[DFT-r2SCAN] PdAg2Se in Cmcm, #63, biaxially strained by -1.5% in the (001) plane: longest distance from Pd to its first shell of neighbours = 2.432 Å, strain normal to the (001) plane = 2.358 %
[r2SCAN+D3(BJ)] PdAgBr6 in C2/m, #12, biaxially strained by +1% in the (001) plane: longest distance from Pd to its first shell of neighbours = 2.513 Å, strain normal to the (001) plane = -0.411 %
[DFT-r2SCAN] Hf5Pd in Cmmm, #65, uniaxial strain ε = -0.5% along [100]: longest distance from Pd to its first shell of neighbours = 2.957 Å, mean transverse strain = 0.153 %
[DFT-r2SCAN] SiPd2 in I4/mmm, #139, strained +2.25% in shear between [100] and [001] (remark: doubtful): longest distance from Pd to its first shell of neighbours = 2.967 Å
[DFT-r2SCAN] BaPdAgBiSb in Pma2, at 1.5 GPa: longest distance from Pd to its first shell of neighbours = 2.822 Å, change in volume = -2.230 %
[DFT-r2SCAN] PdPt4 in C2/m, #12, uniaxial strain ε = +1% along [010]: longest distance from Pd to its first shell of neighbours = 2.808 Å, mean transverse strain = -0.408 %
[DFT-r2SCAN] TiPd3 in Pmmn, #59, biaxially strained by +1.5% in the (001) plane: longest distance from Pd to its first shell of neighbours = 2.826 Å, strain normal to the (001) plane = -1.459 %
[DFT-r2SCAN] PdAu2 in C2/m, -1.2% uniaxial strain along [010]: longest distance from Pd to its first shell of neighbours = 2.915 Å, mean transverse strain = 0.529 %
[DFT-r2SCAN] RePd5 in Cmmm, #65: longest distance from Pd to its first shell of neighbours = 2.885 Å
[DFT-PBEsol] MnFe2Pd2Ni7 in Pmm2, #25, biaxially strained by +3% in the (001) plane: longest distance from Pd to its first shell of neighbours = 2.614 Å, strain normal to the (001) plane = -3.595 %
[DFT-r2SCAN] Hf2PdN in Cmcm, +3% uniaxial strain along [100]: longest distance from Pd to its first shell of neighbours = 3.374 Å, mean transverse strain = -0.758 %
[r2SCAN+D3(BJ)] Pd3TaTeSe7 in Pm, #6, uniaxial strain ε = +2.4% along [001] (remark: doubtful): longest distance from Pd to its first shell of neighbours = 3.260 Å